Simulation summary

Calculations on CsTlCl3 in Fm-3m, no. 225 with r2SCAN+rVV10 yield a Tl s character of the valence band edge of 38 %. Calculations on Na4TlBr5 in I4/m, no. 87 with r2SCAN+rVV10 yield a Tl s character of the valence band edge of 36 %. Calculations on B1 TlCl with r2SCAN+rVV10 yield a Tl s character of the valence band edge of 38 %.